Computed values

substitutional Ta on the S site in freestanding 2H-MoS2 monolayer by r2SCAN+rVV10 (remark: not checked against measurements) → energy to form the neutral defect with chemical potentials fixed at those of bcc Ta and α-S 4.97 eV